Simulation summary

## O vacancy decorated with NH near the interface of amorphous HfO2 on amorphous In2O3, distance from interface 1 into the amorphous HfO2: 0.0 Å
HSE06 results
remark: one site in one model; the glass itself may hold the carrier; the passivant doesn't stay bonded at the defect; the defect moves or rebonds away from this site; its depth differs with its charge; this method missed its lab check
(+5/0) charge transition level above the VBM of amorphous In2O3: 1.70 eV